1. monoclinic BeS3Zn2 [#9], P on the S site: r2SCAN+rVV10, against HSE06's band edges min(E_T − E_V, E_C − E_T) for the deepest defect level 1.22 eV, acceptor level above the VBM 1.22 eV, classical capture barrier height in the configuration coordinate diagram 4.72 eV, acceptor-related emission peak energy 2.60 eV